We ran r²SCAN on a pair made of C on the O site and Zr on the Al site in α-Al2O3 (R-3c) (net charge +1 e) and found that its net Bader charge of one oxygen atom located 3.2 Å from the centre of the defect is -1.67 e, its net Bader charge of one oxygen atom located 3.5 Å from the centre of the defect is -1.68 e, its average partial charge from Bader analysis of 2 oxygen atoms 3.7 Å away from the defect center is -1.67 e, its net Bader charge of one oxygen atom located 4.3 Å from the centre of the defect is -1.67 e, its net Bader charge of one oxygen atom located 4.6 Å from the centre of the defect is -1.67 e and its net Bader charge of one oxygen atom located 5.4 Å from the centre of the defect is -1.67 e.
When a surface O atom (bonded to 2 Zr, and to Zr of the adsorbate; 0.1 Å above the adsorbate-free surface's top heavy atom) beside intact adsorbed Zr(NMe2)4 on bare monoclinic ZrO2(-111) (coverage 0.75 per nm²) is calculated with r2SCAN on r2SCAN+rVV10 geometries (remark: at best metastable, as a reacted form is lower), the Bader charge on O in the ground state is -1.31 e and the final-state Bader charge of O, including the core-hole charge is -0.81 e.
We ran r2SCAN on r2SCAN+rVV10 geometries on a surface O atom (bonded to 2 Hf, and to Si of the adsorbate; 0.6 Å below the adsorbate-free surface's top heavy atom) beside reacted SiI4 (split into I3Si (on Hf and O) and I (on Hf)) on OH-terminated m-HfO2(-111) (terminal OH: 2.3 nm⁻², bridging OH: 2.3 nm⁻²) (adsorbed at a surface density of 0.76 × 10¹⁴ per cm²) (remark: other products may be lower) and found that its Bader charge on O in the ground state is -1.51 e and its final-state Bader charge of O, including the core-hole charge is -0.90 e.